Task: estimate the LDA result for Br3F [Cmc21] (remark: doubtful).
Answer: mean electron effective mass 0.91 m_e

Q: What does GGA-PBEsol give for PbGeSi₄N₈ [No. 82] (shear strain of +3% between the [100] and [001] directions)?
A: The energy relative to the unstrained cell is 4.274 meV/atom and the shear stress is 4.221 GPa.